Simulation summary

| compound | symmetry | case | expt. | theory | independent-particle refractive index in the long-wavelength limit | zero-frequency birefringence at the independent-particle level |
|---|---|---|---|---|---|---|
| chalcopyrite LiInSe$_{2}$ | - | gap: G0W0, wavelength: 589, thickness: 500 | LiInSe2 (Pna21): refractive index 2.5228 (single crystal, at 500 nm, least principal value, as-grown crystal, n_X) | r2SCAN with independent particles and G0W0's gap, at long wavelengths | 2.24 | 0.005 |
| V2SiO4 | Fd-3m | gap: own, wavelength: 589, thickness: 500 | - | r2SCAN+U with independent particles and r2SCAN+U's gap, at long wavelengths | 2.12 | 0.012 |
| Al2VO4 | I-42d | gap: HSE06, wavelength: 589, thickness: 500 | - | r2SCAN with independent particles and HSE06's gap, at long wavelengths | 1.92 | 0.010 |
| MgBO$_{2}$F | Pbca, no. 61 | gap: G0W0, wavelength: 150, thickness: 500 | - | r2SCAN with independent particles and G0W0's gap, at long wavelengths | 1.52 | 0.014 |
| Nb9O21(AsO4) | I-4 | gap: HSE06, wavelength: 589, thickness: 500 | - | r2SCAN with independent particles and HSE06's gap, at long wavelengths | 2.17 | 0.022 |
| La$_{3}$YO$_{6}$ | C2/m, no. 12 | gap: HSE06, wavelength: 420, thickness: 500 | - | r2SCAN with independent particles and HSE06's gap, at long wavelengths | 2.02 | 0.031 |
| Nb9VO25 | I-4 | gap: HSE06, wavelength: 589, thickness: 500 | - | r2SCAN with independent particles and HSE06's gap, at long wavelengths | 2.22 | 0.052 |
| Sr$_{2}$BiFeO$_{6}$ | P2$_{1}$/c, no. 14 | gap: own, wavelength: 589, thickness: 500 | - | r2SCAN+U with independent particles and r2SCAN+U's gap, at long wavelengths | 2.42 | 0.066 |